Simulation summary

Within DFT (PBEsol), YIn$_{3}$As$_{2}$Br$_{6}$ in Fmmm, No. 69 (remark: doubtful: the cell and its end members may not have kept one structure) is found to have a mixing energy relative to Y$_{2}$AsBr$_{3}$ and In$_{2}$AsBr$_{3}$ in the P4/mmm structure of 3.945 meV per atom.